Calculated properties

According to r2SCAN meta-GGA, KCo4Al2As2 (space group P4/mmm, no. 123) has a weighted surface energy of the Wulff shape of 0.80 J m⁻², a percentage area of the main crystallographic form in the equilibrium habit of 54 %, a flatness of the equilibrium crystal shape of 2.75, an elongation of the Wulff shape of 1 and an E_f of a 5 nm nanoparticle of -0.207 eV/atom.
At the r2SCAN meta-GGA level, MgZrHgB3 (space group P-3m1) shows a weighted surface energy of the Wulff shape of 1.14 J m⁻², a percentage area of the main crystallographic form in the equilibrium habit of 57 %, a flatness of the equilibrium crystal shape of 2.92, an elongation of the Wulff shape of 1, a degree of sphericity of the equilibrium crystal habit of 0.77 and an E_f of a 5 nm nanoparticle of -0.434 eV/atom.
According to r²SCAN+U, CsLiNi12Ta2O18 (space group C2/m) has a weighted surface energy of the Wulff shape of 0.63 J m⁻², a percentage area of the main crystallographic form in the equilibrium habit of 62 %, a flatness of the equilibrium crystal shape of 3.26, an elongation of the Wulff shape of 1.02, a degree of sphericity of the equilibrium crystal habit of 0.70 and an E_f of a 5 nm nanoparticle of -1.625 eV/atom.
At the r2SCAN meta-GGA level, BaSc2Se4 (space group Cmcm, no. 63) shows a weighted surface energy of the Wulff shape of 0.46 J m⁻², a percentage area of the main crystallographic form in the equilibrium habit of 49 %, a flatness of the equilibrium crystal shape of 1.16, an elongation of the Wulff shape of 1.3, a degree of sphericity of the equilibrium crystal habit of 0.88 and an E_f of a 5 nm nanoparticle of -1.987 eV/atom.
According to r²SCAN+rVV10, NaCa3MgOs2Si2 (space group P4/nmm, no. 129) has a weighted surface energy of the Wulff shape of 0.57 J m⁻², a percentage area of the main crystallographic form in the equilibrium habit of 67 %, a flatness of the equilibrium crystal shape of 4.02 and an elongation of the Wulff shape of 1.
According to r2SCAN meta-GGA, Ti3CN (space group P3_112, no. 151) has a weighted surface energy of the Wulff shape of 2.03 J m⁻², a flatness of the equilibrium crystal shape of 1 and an E_f of a 5 nm nanoparticle of -1.102 eV/atom.
At the r2SCAN meta-GGA level, Co7AsP3 (space group I4/mmm, no. 139) shows a weighted surface energy of the Wulff shape of 0.85 J m⁻², a percentage area of the main crystallographic form in the equilibrium habit of 72 %, a flatness of the equilibrium crystal shape of 5.29, an elongation of the Wulff shape of 1, a degree of sphericity of the equilibrium crystal habit of 0.61 and an E_f of a 5 nm nanoparticle of -0.241 eV/atom.
At the r2SCAN meta-GGA level, NdAgOS (space group P4/nmm, no. 129) (face: (0 0 1)) shows a weighted surface energy of the Wulff shape of 0.78 J m⁻², a flatness of the equilibrium crystal shape of 1.22, an elongation of the Wulff shape of 1, a degree of sphericity of the equilibrium crystal habit of 0.90, an E_f of a 5 nm nanoparticle of -2.017 eV/atom and a relative area of the {001} form in the equilibrium morphology of 5 %.
At the r²SCAN+rVV10 level, La4Ga6BrF (space group R3m, no. 160) shows a weighted surface energy of the Wulff shape of 0.68 J m⁻², a percentage area of the main crystallographic form in the equilibrium habit of 57 %, a flatness of the equilibrium crystal shape of 3.13, an elongation of the Wulff shape of 1, a degree of sphericity of the equilibrium crystal habit of 0.76 and an E_f of a 5 nm nanoparticle of -1.206 eV/atom.
At the r2SCAN meta-GGA level, Li3Sc5Co4 (space group P4/mmm, no. 123) shows a weighted surface energy of the Wulff shape of 0.84 J m⁻², a percentage area of the main crystallographic form in the equilibrium habit of 59 %, a flatness of the equilibrium crystal shape of 2.99, an elongation of the Wulff shape of 1, a degree of sphericity of the equilibrium crystal habit of 0.75 and an E_f of a 5 nm nanoparticle of -0.045 eV/atom.
At the r²SCAN+rVV10 level, Rb3TaTe4 (space group Pnma) shows a weighted surface energy of the Wulff shape of 0.25 J m⁻², a percentage area of the main crystallographic form in the equilibrium habit of 34 %, a flatness of the equilibrium crystal shape of 1.02, an elongation of the Wulff shape of 1.08, a degree of sphericity of the equilibrium crystal habit of 0.95 and an E_f of a 5 nm nanoparticle of -0.896 eV/atom.
At the r²SCAN+rVV10 level, cadmium tin diarsenide (space group R3m, no. 160) shows a weighted surface energy of the Wulff shape of 0.55 J m⁻², a flatness of the equilibrium crystal shape of 1.18, an elongation of the Wulff shape of 1, a degree of sphericity of the equilibrium crystal habit of 0.92 and an E_f of a 5 nm nanoparticle of 0.014 eV/atom.
According to r²SCAN+rVV10, rock-salt strontium monoselenide has a weighted surface energy of the Wulff shape of 0.51 J m⁻², a percentage area of the main crystallographic form in the equilibrium habit of 100 %, a flatness of the equilibrium crystal shape of 1, an elongation of the Wulff shape of 1, a degree of sphericity of the equilibrium crystal habit of 0.81 and an E_f of a 5 nm nanoparticle of -2.242 eV/atom.
According to r²SCAN+rVV10, In19As14Te7 (space group P31m) has a weighted surface energy of the Wulff shape of 0.34 J m⁻², a percentage area of the main crystallographic form in the equilibrium habit of 60 %, a flatness of the equilibrium crystal shape of 2.73, an elongation of the Wulff shape of 1 and an E_f of a 5 nm nanoparticle of -0.235 eV/atom.
At the DFT (PBEsol) level, Zr5Cd4 (space group P4/mmm, no. 123) shows a weighted surface energy of the Wulff shape of 1.57 J m⁻², a percentage area of the main crystallographic form in the equilibrium habit of 43 %, a flatness of the equilibrium crystal shape of 1, an elongation of the Wulff shape of 1.06, a degree of sphericity of the equilibrium crystal habit of 0.95 and an E_f of a 5 nm nanoparticle of 0.134 eV/atom.
At the r2SCAN meta-GGA level, BaRu2O6 (space group P-31m, no. 162) shows a weighted surface energy of the Wulff shape of 0.77 J m⁻², a percentage area of the main crystallographic form in the equilibrium habit of 59 %, a flatness of the equilibrium crystal shape of 1.19, an elongation of the Wulff shape of 1, a degree of sphericity of the equilibrium crystal habit of 0.93 and an E_f of a 5 nm nanoparticle of -1.574 eV/atom.